First-principles data

crystal, symmetry, method, net magnetization [μB per atom]
Mg15PdGa32O64, C2/m, r²SCAN, 0.00
Cs2Ta2Te3Se3, C2, r2SCAN+rVV10, 0.00